reactant-side complex (gas-phase ligand exchange, MoF₅ + AlH(CH₃)₂ → MoHF₄ + Al(CH₃)₂F), in the doublet electronic state
functional: ωB97M-V//ωB97X-D3(BJ)
remark: not checked against measurements
enthalpy at 298 K relative to the separated reactants: -134.3 kJ/mol

product complex of the gas-phase abstraction Rh(cod)Cp + F → Rh(cyclo[CH2CH2CHCHCH2CHCHCH])Cp + HF, doublet; cod: 1,5-cyclooctadiene
functional: r²SCAN-D4//ωB97X-D3(BJ)
remark: not checked against measurements
enthalpy at 298 K relative to the separated reactants: -240.6 kJ/mol

reactant-side complex (gas-phase ligand exchange, Hf(CH₃)₃Cl + Al(CH₃)₃ → Hf(CH₃)₄ + Al(CH₃)₂Cl), calculated as a singlet
functional: PW6B95-D3(BJ)//ωB97X-D3(BJ)
remark: not checked against measurements
enthalpy at 298 K relative to the separated reactants: -77.6 kJ/mol

reactant complex of the gas-phase abstraction Ti(N(CH3)2)2Cl2 + O → Ti(CH3NCH2)(N(CH3)2)Cl2 + OH, S = 1
functional: ωB97M-V//ωB97X-D3(BJ)
remark: not checked against measurements
enthalpy at 298 K relative to the separated reactants: -306.9 kJ/mol

the reactant complex of the gas-phase oxidative addition Ru(cymene) + CH3OH → RuH(cymene)(CH3O), triplet; cymene: p-cymene
functional: ωB97M-V//ωB97X-D3(BJ) (ωB97X-V for some structures)
remark: not checked against measurements
enthalpy at 298 K relative to the separated reactants: -60.4 kJ/mol

pre-reaction adduct in the vapor-phase ligand substitution Nb(CH₃)₃Cl₂ + SiH₃N(CH₃)₂ → Nb(N(CH₃)₂)(CH₃)₂Cl₂ + SiH₃CH₃, calculated as a singlet
functional: r²SCAN-D4//ωB97X-D3(BJ)
remark: not checked against measurements
enthalpy at 298 K relative to the separated reactants: 1.6 kJ/mol

an intermediate of the gas-phase reaction Ru(C2H5)Cp(CO)2 + Si(NH2)(OSiH3)3 → Ru(NHSi(OSiH3)3)Cp(CO)2 + C2H6, singlet, in which the incoming O or N is bound to a CO's carbon; second reactant: a molecular model of an amino group on oxide; surface modeled: silicon oxynitride
functional: r²SCAN-D4//ωB97X-D3(BJ)
remark: not checked against measurements
enthalpy at 298 K relative to the separated reactants: 41.2 kJ/mol

the reactant complex of the gas-phase protolysis MoO2I2 + (CH3)3CNH2 → MoO2((CH3)3CNH)I + HI, singlet
functional: r²SCAN-D4//ωB97X-D3(BJ)
remark: not checked against measurements
enthalpy at 298 K relative to the separated reactants: -68.8 kJ/mol

product complex of the gas-phase protonolysis Ti(N(CH₃)₂)4 + H₂O₂ → Ti(N(CH₃)₂)3(OOH) + HN(CH₃)₂, calculated as a singlet
functional: PBE0-D3(BJ)//ωB97X-D3(BJ)
remark: not checked against measurements
enthalpy at 298 K relative to the separated reactants: -129.3 kJ/mol

reactant complex of the gas-phase reaction Mo(MeCp)(CO)(NO) + SiH3NHSiH3 → MoH(N(SiH3)2)(MeCp)(CO)(NO), singlet; second reactant: a molecular model of an imide bridge; surface modeled: silicon nitride
functional: r²SCAN-D4//ωB97X-D3(BJ)
remark: not checked against measurements
enthalpy at 298 K relative to the separated reactants: -161.8 kJ/mol

Hf(CH₃O)₄···NH₂ pre-reaction complex for gas-phase abstraction leading to Hf(CH₃O)₃(HCHO) + NH₃, in the doublet electronic state
functional: PBE0-D3(BJ)//ωB97X-D3(BJ)
remark: not checked against measurements
enthalpy at 298 K relative to the separated reactants: -41.6 kJ/mol

the reactant complex of the gas-phase oxidative addition IrCl3 + CH3CH2I → Ir(C2H5)Cl3I, triplet
functional: ωB97M-V//ωB97X-D3(BJ)
remark: not checked against measurements; strong spin-orbit coupling is left out
enthalpy at 298 K relative to the separated reactants: -113.9 kJ/mol

the product complex of the gas-phase ligand exchange Ni(acac)2 + Al(CH3)3 → Ni(acac)(CH3) + Al(acac)(CH3)2, triplet; acac: acetylacetonate
functional: PBE0-D3(BJ)//ωB97X-D3(BJ)
remark: not checked against measurements; a ground state's spin is unsure
enthalpy at 298 K relative to the separated reactants: -122.5 kJ/mol

gas-phase IrCl₃·N₂O reactant complex for oxygen transfer giving IrOCl₃ + N₂, S = 1
functional: r²SCAN-D4//ωB97X-D3(BJ)
remark: not checked against measurements; strong spin-orbit coupling is left out
enthalpy at 298 K relative to the separated reactants: -35.5 kJ/mol

pre-reaction adduct in the vapor-phase ligand substitution RuF₅ + SiH₃N(CH₃)₂ → Ru(N(CH₃)₂)F₄ + SiH₃F, spin multiplicity 4
functional: r²SCAN-D4//ωB97X-D3(BJ)
remark: not checked against measurements
enthalpy at 298 K relative to the separated reactants: -221.9 kJ/mol

entrance-channel complex of the gas-phase TiF₄ + CH₃CH₂OH → Ti(CH₃CH₂O)F₃ + HF protolysis, calculated as a singlet
functional: PBE0-D3(BJ)//ωB97X-D3(BJ)
remark: not checked against measurements
enthalpy at 298 K relative to the separated reactants: -56.4 kJ/mol